Computed values

Ga$_2$Si$_2$O$_7$ (space group No. 15), point defect V$_\text{O}^{0}$ by DFT (r2SCAN) → change of the net moment by a vacancy 0.00 μB
NaSr$_2$Nb$_2$O$_7$ (sodium strontium niobium oxide) (space group No. 139), point defect V$_\text{O}^{0}$ by DFT (r2SCAN) → change of the net moment by a vacancy 0.03 μB
CdAlSbTe (space group No. 25), point defect V$_\text{Te}^{0}$ by r2SCAN+rVV10 → change of the net moment by a vacancy 0.00 μB
Rb$_3$BiSe$_3$ (rubidium bismuth selenide) (space group No. 198), point defect V$_\text{Se}^{0}$ by r2SCAN+rVV10 → change of the net moment by a vacancy 0.00 μB
Sb8Te9 (space group R-3m), neutral Te vacancy by r2SCAN+rVV10 → change of the net moment by a vacancy 0.00 μB
Cd$_4$ZnTe$_5$ (cadmium zinc telluride) (space group No. 160), point defect V$_\text{Te}^{0}$ by r2SCAN+rVV10 → change of the net moment by a vacancy 0.00 μB
CaZr$_3$N$_4$ (calcium zirconium nitride) (space group No. 221), point defect V$_\text{N}^{0}$ by DFT (r2SCAN) → change of the net moment by a vacancy 0.00 μB
VIr2Al8 (space group Immm), neutral V vacancy by DFT (r2SCAN) → change of the net moment by a vacancy 0.00 μB
BaSrFe$_4$O$_8$ (barium strontium iron oxide) (space group No. 162), point defect V$_\text{O}^{0}$ by r2SCAN+U → change of the net moment by a vacancy 0.00 μB
Ti$_4$ZnN$_2$ (titanium zinc nitride) (space group No. 194), point defect V$_\text{N}^{0}$ by DFT (r2SCAN) → change of the net moment by a vacancy 1.97 μB
IrS$_4$ (iridium sulfide) (space group No. 14), point defect V$_\text{S}^{0}$ by r2SCAN+rVV10 → change of the net moment by a vacancy 0.00 μB
La2SiN3 (space group Cmce), neutral N vacancy by DFT (r2SCAN) → change of the net moment by a vacancy 0.00 μB
Ba$_2$SmInSe$_5$ (barium samarium indium selenide) (space group No. 36), point defect V$_\text{Se}^{0}$ by r2SCAN+rVV10 (remark: 4f moments left out) → change of the net moment by a vacancy 0.00 μB
defect chalcopyrite ZnAl$_2$Te$_4$, point defect V$_\text{Al}^{0}$ by r2SCAN+rVV10 → change of the net moment by a vacancy 1 μB
CdInAsS (space group No. 160), point defect V$_\text{In}^{0}$ by r2SCAN+rVV10 → change of the net moment by a vacancy 0.00 μB
zinc-blende GeSi (space group No. 216), point defect V$_\text{Si}^{0}$ by DFT (r2SCAN) → change of the net moment by a vacancy 0.00 μB
Ba3Ir2O9 (space group R-3m), neutral O vacancy by DFT (r2SCAN) → change of the net moment by a vacancy 0.00 μB
SrCu4Ag (space group Cmmm), neutral Cu vacancy by DFT (r2SCAN) → change of the net moment by a vacancy 0.00 μB
Rb$_3$AsS$_4$ (space group No. 62), point defect V$_\text{S}^{0}$ by DFT (r2SCAN) → change of the net moment by a vacancy 0.00 μB
Cs$_2$NaGaP$_2$ (cesium sodium gallium phosphide) (space group No. 72), point defect V$_\text{Ga}^{0}$ by DFT (r2SCAN) → change of the net moment by a vacancy 1 μB
Zn$_4$TeSe$_3$ (space group No. 160), point defect V$_\text{Se}^{0}$ by r2SCAN+rVV10 → change of the net moment by a vacancy 0.00 μB
NaCaRuGe$_2$ (sodium calcium ruthenium germanide) (space group No. 12), point defect V$_\text{Ru}^{0}$ by DFT (r2SCAN) → change of the net moment by a vacancy 0.00 μB
GaGeSe (space group R-3m), neutral Se vacancy by r2SCAN+D4 → change of the net moment by a vacancy 0.00 μB
KFeTi$_3$O$_8$ (potassium iron titanium oxide) (space group No. 8), point defect V$_\text{Ti}^{0}$ by r2SCAN+U → change of the net moment by a vacancy 0.00 μB
CsMgScSe$_3$ (cesium magnesium scandium selenide) (space group No. 63), point defect V$_\text{Se}^{0}$ by hybrid DFT (HSE06) → change of the net moment by a vacancy 0.00 μB
Nb$_4$GaAlC$_2$ (niobium gallium aluminum carbide) (space group No. 187), point defect V$_\text{Ga}^{0}$ by DFT (r2SCAN) → change of the net moment by a vacancy 0.00 μB
V$_2$GaC (vanadium gallium carbide) (space group No. 194), point defect Vac$_\text{C}^{0}$ by DFT (r2SCAN) → change of the net moment by a vacancy 0.00 μB
Mn-Ir compound MnIr$_2$ (space group No. 8), point defect V$_\text{Ir}^{0}$ by DFT (r2SCAN) → change of the net moment by a vacancy 0.24 μB
MgAg2SiTe4 (space group I-42m), neutral Ag-site vacancy (V_Ag) by r2SCAN+rVV10 → change of the net moment by a vacancy 0.00 μB
AgAsS$_2$ (space group No. 148), point defect V$_\text{As}^{0}$ by r2SCAN+rVV10 → change of the net moment by a vacancy 1 μB
Pd-Bi compound PdBi$_3$ (space group No. 204), point defect V$_\text{Pd}^{0}$ by DFT (r2SCAN) → change of the net moment by a vacancy 0.00 μB
Co5O8 (space group F-43m), neutral O vacancy by DFT (r2SCAN) → change of the net moment by a vacancy -0.02 μB